Calculated properties

the third intermediate in the aqueous cleavage of the B-N bond of B(NH2)2-NHB(NH2)2 (a cluster model of boron nitride) by H3PO4, 3 further explicit waters, etchant at 1 mol/L, associative path; at this point: adduct
functional: ωB97M-V/SMD//B3LYP-D4
B-N Wiberg bond order (bond to the leaving group): 0.67
partial charge on the central B from IAO population analysis: 0.78 e
q_IAO(leaving N): -0.70 e
Wiberg index of the B–O bond just formed: 0.83

rutile (TiO2), Au atom occupying a Ti lattice site, charge +1, atom: O with 2 Ti at 1.98 to 2.00 Å and 1 Au at 1.99 Å, 2.0 Å from the defect
functional: HSE06 ΔSCF on r2SCAN geometries
remark: such values missed their lab check
ΔBE(O 1s) vs. defect-free bulk: 0.41 eV

tetragonal SrTiO3 (I4/mcm), Ni atom occupying a Ti lattice site, charge -1, spin 1/2, about C1 symmetry, nucleus: O with 1 Ni at 1.91 Å, 1 Ti at 1.99 Å and 4 Sr at 2.62 to 2.80 Å, 1.91 Å from the atom with the most spin
functional: r2SCAN on HSE06 geometries
remark: some of the distortion may be the host's own
¹⁷O quadrupolar coupling constant CQ: -6.22 MHz
∫(ρ↑ − ρ↓) dV over the atom's Voronoi cell: -0.026 electrons

fluorinated monoclinic HfO2(-111), with 18.3 F per nm², reaction HfBr3* + F* + HBr(g) → HfBr4* + HF(g) at a top Hf atom (originally bonded to 6 F; already out on the surface, 6.3 Å from its lattice site), in a rebuilt form of the surface, 1.31 nm² cell
functional: r2SCAN+rVV10
remark: not checked against measurements; a state may be metastable; the surface has many rebuilt forms, and lower ones may exist; the surface is metastable, as it has a lower form
ΔE_uptake of the ligand: 0.55 eV